DFT results

Task: estimate the HISS result for the Mg-Be pair (Mg(Ga)–Be(Ga)) in GaN (total spin moment of 0 μB in the 0 charge state and 1 μB in the -1 charge state) (remark: one charge is never the lowest (negative U); the spin is unsure; from an extrapolated curve; such values missed their lab check).
Answer: E(q = 0, Req of q = -1) − E(q = 0, Req of q = 0) 1.50 eV and E(q = -1, Req of q = 0) − E(q = -1, Req of q = -1) 4.20 eV

Q: What does DD-r²SCAN give for substitutional As on the Al site (As(Al)) in α-Al2O3 (net spin moment: 1 μB for charge -3, 0 μB for charge -4, metastable defect configuration for charge -4) (remark: one charge is never the lowest (negative U); an unsure charge correction; such values missed their lab check)?
A: The E(q = -3, Req of q = -4) − E(q = -3, Req of q = -3) is 1.86 eV, the Huang–Rhys factor for lattice relaxation after the charge-state change -4 → -3, evaluated in charge state -3 is 45, the ħΩ (charge -3, -3/-4 configuration coordinate) is 36 meV, the E(q = -4, Req of q = -3) − E(q = -4, Req of q = -4) is 1.97 eV, the Huang–Rhys factor for lattice relaxation after the charge-state change -3 → -4, evaluated in charge state -4 is 43 and the ħΩ (charge -4, -3/-4 configuration coordinate) is 40 meV.

Task: estimate the DFT (r2SCAN) result for vanadium (V, which isn't a vacancy) on Si's site in 3C-SiC (F-43m) (net spin 0 μB at charge +1 and 1 μB at charge 0) (remark: such values missed their lab check).
Answer: E(q = +1, Req of q = 0) − E(q = +1, Req of q = +1) 0.31 eV, Huang–Rhys factor for lattice relaxation after the charge-state change 0 → +1, evaluated in charge state +1 3.5, ħΩ (charge +1, +1/0 configuration coordinate) 80 meV, E(q = 0, Req of q = +1) − E(q = 0, Req of q = 0) 0.31 eV, Huang–Rhys factor for lattice relaxation after the charge-state change +1 → 0, evaluated in charge state 0 3.6 and ħΩ (charge 0, +1/0 configuration coordinate) 80 meV